Computed values

The band of the antisymmetric Mo-O stretch of O bonded to Ga and Mo (mixed with the Ga-O stretch of O bonded to Ga and Mo; one mode per cell) at the reacting site after the step MoO2Cl2 → MoO2Cl* + Cl* on clean (010) surface of the β polymorph of Ga$_2$O$_3$ (A$_{cell}$ = 1.4 nm²) was studied in rev-vdW-DF2 (remark: not checked against measurements; other bonds also changed, which the equation doesn't show; the product may have lower forms), where its infrared intensity (per cell, field normal to the surface) equals 13 km/mol.

The band of the Si-O stretch of O bonded to two Al and Si (mixed with the bend of OH bonded to two Al; skeletal bend at Si bonded to three C and O; one mode per cell) at the reacting site before the step O-SiMe3* + AlMe3 → O-AlMe2* + SiMe4 (earlier: SiMe3(NMe2) binds at O-H and loses NMe2 as HNMe2) on hydroxylated α-Al2O3(0001), with 15.3 bridging OH per nm² (1.4 nm² cell) was studied in r2SCAN+rVV10 (remark: such values missed their lab check in r2SCAN+rVV10), where its harmonic wavenumber equals 937 cm-1.

Within LAK on r2SCAN geometries, an In atom (bonded to 5 O; to 6 O without the defect; 2.14 Å from the defect) at an O vacancy (charge +2; the missing O was bonded to 4 In; nearest metals In at 2.1 Å, In at 2.1 Å, In at 2.6 Å, In at 3.0 Å and In at 3.5 Å) in amorphous-phase In$_2$O$_3$ (remark: such values missed their lab check, which had only other elements; a learned potential made the glass) is found to have a quadrupole coupling C_Q of ¹¹⁵In of 201 MHz.

a short-circuited thin-film capacitor of (001)-oriented P4mm PbTiO$_3$ contacted by the RuO$_2$ planes of two SrRuO$_3$(001) electrodes (17 cation planes thick, ending in PbO, cubic perovskite SrRuO3 strained to fit the film, abrupt single-domain model, with La in place of all the outermost cations at its top interface, polarized away from the top interface, reached by spontaneous reversal from the opposite polarity) was studied in RPBE on r2SCAN+rVV10 geometries (remark: not checked against measurements; sensitive to spin; carriers spilled into the film in r2SCAN+rVV10, so barriers and fields reflect a pinned band edge, not the interface), where its out-of-plane electric field in the film (negative if it opposes the polarization) equals -2.2 MV/cm.